* SnSSe, sheet, on the lattice of TiSSe: GGA-PBE (remark: doubtful) E$_{vac}$ − E$_{VBM}$ 5.22 eV